Calculated properties

ordered In0.125Al0.875N [Cm], barium-for-aluminum substitution, an ordered alloy, on the 2a site with 4 N neighbours at a mean 1.91 Å
functional: HSE
remark: the host's gap may be too narrow; not checked against measurements
transition level above valence band (0/-1): 1.35 eV
transition level below conduction band (0/-1): 3.19 eV

an adatom of Zr on free-standing monolayer 2H-MoSe2
functional: dielectric-dependent range-separated hybrid r²SCAN
remark: the same atoms are lower as another defect; such values missed their lab check
transition level above valence band (+1/0): 1.40 eV
transition level below conduction band (+1/0): 1.04 eV
transition level relative to the vacuum level (+1/0): -4.59 eV
transition level above valence band (0/-1): 2.22 eV
transition level below conduction band (0/-1): 0.21 eV
transition level relative to the vacuum level (0/-1): -3.76 eV

N on O's site in amorphous Ga-Zn oxide (Ga:Zn = 2:1), at an O site originally bonded to Ga at 1.94 Å, Zn at 1.97 Å, Zn at 1.98 Å, Ga at 2.13 Å
functional: r²SCAN
remark: a learned potential made the glass; not checked against measurements, and a related check on crystals missed; one site in one model; includes a lasting rearrangement of the glass
transition level above valence band (+1/-1): 0.44 eV

c-elemental silicon, carbon in an interstitial position complexed with substitutional aluminum, net spin 1 μB at charge 0 and 0 μB at charge -1, in a metastable form at charge -1
functional: r²SCAN
remark: this method missed its lab check
transition level above valence band (0/-1): 0.66 eV
transition level below conduction band (0/-1): 0.12 eV

Ga7AlAs8 [F-43m], Ni on Ga's site, an ordered alloy, on the 4a site with 4 As neighbours at a mean 2.46 Å
functional: r²SCAN with HSE06 band edges
remark: spin-orbit coupling matters here, and is left out; less sure for a partly filled d or f shell; this method missed its lab check
transition level above valence band (0/-1): 0.51 eV
transition level below conduction band (0/-1): 0.98 eV

HfZrO4 [Pc], Sb on Hf's site, net spin 0 μB at charge -3 and 1 μB at charge -4, in a metastable form at charge -4
functional: r²SCAN
remark: one charge is never the lowest (negative U); the same atoms are lower as another defect; one charge would lose its carrier to a band; the host itself traps this carrier about as well; this method missed its lab check
transition level above valence band (-3/-4): 4.73 eV
transition level below conduction band (-3/-4): -0.27 eV

Cl on an outer site of S in free-standing monolayer TiS3
functional: rev-vdW-DF2
remark: a carrier spreads over the cell; such values missed their lab check
transition level above valence band (+1/0): -0.11 eV
transition level below conduction band (+1/0): 0.41 eV
transition level relative to the vacuum level (+1/0): -5.69 eV

Ag_i in amorphous ZrSiO4, mean over cells' lowest sites
functional: PBEsol on r²SCAN geometries
remark: not checked against measurements; a learned potential made the glass; inside a band
transition level above valence band (+2/+1): -0.03 eV

α-quartz germanium(IV) oxide [P3_121], oxygen vacancy complexed with an aluminum-for-germanium substitution, in its lowest form at each charge
functional: r²SCAN
remark: the pair may not be bound; not checked against measurements
transition level above valence band (0/-1): 2.75 eV
pressure coefficient of the transition level's height above the valence band (0/-1): -28 meV/GPa
pressure coefficient of the transition level's depth below the conduction band (0/-1): 69 meV/GPa

Ga3AlP4 [P-43m], B on P's site, an ordered alloy
functional: HSE
remark: not converged with the cell's size
transition level above valence band (0/-1): 0.19 eV
transition level below conduction band (0/-1): 2.10 eV

rutile tin(IV) oxide [P4_2/mnm], zinc-for-tin substitution, net spin 3 μB at charge +1 and 2 μB at charge 0
functional: HISS
remark: the same atoms are lower as another defect; this method missed its lab check
transition level above valence band (+1/0): 1.21 eV
transition level below conduction band (+1/0): 2.84 eV

alpha-quartz silicon(IV) oxide, oxygen self-interstitial complexed with a zirconium-for-silicon substitution, net spin 1 μB at charge +1 and 0 μB at charge 0
functional: HSE
remark: it has rearranged away from the named sites
transition level above valence band (+1/0): 1.63 eV
transition level below conduction band (+1/0): 6.19 eV